Cu2MgSnS4 in I-42m by Boltzmann equation in the hybrid HSE06 -> wave-like tunneling fraction of κL at 300 K from the Boltzmann transport equation with HSE06 3.07 %, κph anisotropy ratio (max/min, 300 K, HSE06-BTE) 1.00, phonon thermal conductivity κph in the direction where it is lowest, from the Boltzmann equation with HSE06 at 300 K 5.61 W/(m K), mode-averaged relative phonon linewidth ⟨Γ/ω⟩ (HSE06 + BTE, 300 K) 3.16 %, directionally averaged HSE06 κL at 300 K 5.61 W/(m K)